DFT results

crystal & system & method & remark & result \\
\hline
amorphous In-Ga mixed oxide with a molar In-to-Ga ratio of 1:2 & O atom (bonded to 3 In and 1 Ga; 2.69 Å from the defect) at an O vacancy holding two H (charge 0; as two H on metals; the missing O was bonded to 1 In and 2 Ga; nearest metals Ga at 2.0 Å, Ga at 2.2 Å, In at 2.3 Å, Ga at 2.8 Å and Ga at 3.5 Å) & LAK on r2SCAN geometries & such values missed their lab check; a learned potential made the glass & quadrupole coupling C_Q of ¹⁷O 2.04 MHz \\
amorphous Ga-Zn mixed oxide with a molar Ga-to-Zn ratio of 2:1 & O atom (bonded to 2 Ga and 1 Zn at 1.83 to 2.03 Å), defect-free, melt-quenched sample 4 & LAK on r2SCAN geometries & such values missed their lab check; a learned potential made the glass; the sign means little, as η is near 1 & quadrupole coupling C_Q of ¹⁷O 3.74 MHz \\
amorphous In-Ga-Zn oxide (In:Ga:Zn = 5:1:3) & O atom (neighbours Zn at 1.87 Å (which has 4 O), In at 2.08 Å (5 O), In at 2.12 Å (5 O); 2.62 Å from the defect) at an O vacancy holding one H (charge -1; as H on metal; the missing O was bonded to 3 In and 1 Zn; nearest metals In at 2.0 Å, In at 2.0 Å, Zn at 2.3 Å, In at 2.5 Å and In at 3.7 Å) & HSE06 on r2SCAN geometries & such values missed their lab check; a learned potential made the glass; it may ionize in a larger cell; metals trap two of the electrons, and in HSE06 such forms are almost never as stable as charge +1 & quadrupole coupling C_Q of ¹⁷O 3.15 MHz; field-gradient asymmetry η 0.60 \\
amorphous indium gallium zinc oxide with an atomic ratio of In:Ga:Zn = 1:4:1 & O atom (bonded to 2 Ga and 1 Zn; 3.23 Å from the defect) at an O vacancy holding two H (charge +2; as one H on metal and a hydroxyl; the missing O was bonded to 3 Ga and 1 Zn; nearest metals Ga at 1.8 Å, Ga at 2.0 Å, Ga at 2.4 Å, Zn at 2.7 Å and Ga at 3.5 Å) & HSE06 on r2SCAN geometries & such values missed their lab check; a learned potential made the glass; the sign means little, as η is near 1 & quadrupole coupling C_Q of ¹⁷O 3.97 MHz \\
amorphous In-Zn mixed oxide with a molar In-to-Zn ratio of 1:5 & O atom (bonded to 2 In and 2 Zn; 3.24 Å from the defect) at an O vacancy (charge +2; the missing O was bonded to 1 In and 3 Zn; nearest metals Zn at 2.0 Å, Zn at 2.2 Å, Zn at 2.5 Å, In at 2.6 Å and In at 3.3 Å) & LAK on r2SCAN geometries & such values missed their lab check; a learned potential made the glass & quadrupole coupling C_Q of ¹⁷O -2.10 MHz \\
amorphous In-Zn mixed oxide with a molar In-to-Zn ratio of 5:1 & O atom (bonded to 3 In and 1 Zn; 2.85 Å from the defect) at an O vacancy holding two H (charge 0; as two H on metals; the missing O was bonded to 2 In and 1 Zn; nearest metals Zn at 1.9 Å, In at 2.2 Å, In at 2.4 Å, Zn at 3.2 Å and In at 3.4 Å) & LAK on r2SCAN geometries & such values missed their lab check; a learned potential made the glass; the structure isn't a minimum in HSE06 & quadrupole coupling C_Q of ¹⁷O 1.37 MHz \\
amorphous indium gallium zinc oxide with an atomic ratio of In:Ga:Zn = 1:3:2 & O atom (bonded to 1 In and 3 Zn; 3.84 Å from the defect) at interstitial H (charge -1; as a hydroxyl; nearest metals Ga at 2.3 Å, Zn at 2.5 Å, Zn at 3.0 Å, In at 3.2 Å and Zn at 3.4 Å) & r2SCAN & such values missed their lab check; a learned potential made the glass; metals trap two of the electrons, and in HSE06 such forms are almost never as stable as charge +1 & quadrupole coupling C_Q of ¹⁷O -2.04 MHz; field-gradient asymmetry η 0.31 \\
amorphous indium gallium zinc oxide with an atomic ratio of In:Ga:Zn = 3:2:1 & O atom (bonded to 1 In and 2 Zn; 3.36 Å from the defect) at interstitial H (charge +1; as a hydroxyl; nearest metals Zn at 2.4 Å, In at 2.6 Å, Zn at 2.8 Å, Ga at 3.2 Å and Ga at 3.4 Å) & HSE06 on r2SCAN geometries & such values missed their lab check; a learned potential made the glass & quadrupole coupling C_Q of ¹⁷O 3.62 MHz \\